Calculated properties

Ca2LaIn9 intermetallic (I4/mmm), I4/mmm ordering, 67% unlike pairs
functional: mTASK
D(E) averaged from about 0.4 eV below to about 0.4 eV above EF: 0.448 states/eV per atom

Cs2GeClBr3 (Immm)
functional: DFT-PBEsol
remark: doubtful
orientationally averaged electronic relative permittivity εr,∞: 5.847
isotropically averaged refractive index n(λ → ∞): 2.418

MnFe4Co4Ni intermetallic (P4mm), uniaxial strain ∥ [110]: +1.5%
functional: DFT-r2SCAN
net magnetic moment μ: 2.13 μ_B/atom

ScAsSeTe2 (R-3m)
functional: mBEEF
remark: doubtful: it includes the strain energy of another functional's geometry
heat of formation: -0.72 eV/atom

Co3RuAg6Cu6 (Pm), -0.5% uniaxial strain along [100]
functional: DFT-HSE06
theoretical energy gap: 0.00 eV

Sr2STe (P4/nmm)
functional: DFT-HSE06
theoretical direct gap Eg,dir: 2.792 eV
mh* (harmonic average over directions): 0.634 m0

Mg2Pd2TeSeO12 (C2)
functional: r2SCAN+rVV10
mean atomic volume: 10.7 Å³ per atom

NaBaAgSnS4 (I-4)
functional: DFT-HSE06
theoretical energy gap: 2.34 eV